Calculated properties

interstitial H in non-crystalline Ga-Zn oxide of metal ratio Ga:Zn = 1:5 | hybrid DFT (HSE06) (remark: a learned potential made the glass; the activation energy is too high, to judge by measurements) | std. dev. over samples of the long-range hopping barrier from the deepest site, charge +1: 0.19 eV
interstitial H in non-crystalline In-Zn oxide of metal ratio In:Zn = 5:1 | HISS (remark: a learned potential made the glass; the activation energy is too high, to judge by measurements) | std. dev. over samples of the long-range hopping barrier from the deepest site, charge +1: 0.18 eV
interstitial H in amorphous In-Zn oxide (In:Zn = 2:1) | hybrid DFT (HSE06) (remark: a learned potential made the glass; the activation energy is too high, to judge by measurements) | std. dev. over samples of the long-range hopping barrier from the deepest site, charge +1: 0.19 eV
interstitial H in amorphous In-Ga-Zn oxide (In:Ga:Zn = 3:1:1) | DD-PBE0 (remark: a learned potential made the glass; the activation energy is too high, to judge by measurements) | std. dev. over samples of the long-range hopping barrier from the deepest site, charge +1: 0.15 eV